Computed values

1. low-cristobalite SiO2(101) carrying 4.9 single (Q³) SiOH groups per 100 Å², reaction Zn-O-H* + AlMe3 → Zn-O-AlMe2* + CH4 (next cycle's ligand exchange; following O-H* + ZnMe2 → O-ZnMe* + CH4 and then O-ZnMe* + H2O → O-Zn(OH)* + CH4; the grafted Zn is bonded to one O and one OH of the surface), cell area 1.63 nm²: RPBE//r²SCAN+rVV10 (remark: not checked against measurements; includes a rearrangement after desorption) desorption energy of the gas-phase product -0.19 eV
2. β-Si3N4(0001) with 6.0 NH2 and 6.0 NH per nm², reaction N-H* + Mg(EtCp)2 → N-Mg(EtCp)* + EtCpH (first ligand exchange), 1.50 nm² cell: r²SCAN+rVV10 (remark: not checked against measurements; includes a rearrangement after desorption) desorption energy of the gas-phase product -0.02 eV
3. Ge(111) with one H on each top Ge atom, etch step (*Ge)2GeI2 → the surface without it + GeI2(g) (GeI2 leaving; once the site has reacted with 1 HI), 1.25 nm² supercell: HSE06-D3(BJ)//r²SCAN+rVV10 (remark: r2SCAN+rVV10 missed its lab check on desorption; the product is barely a minimum) product desorption energy 0.98 eV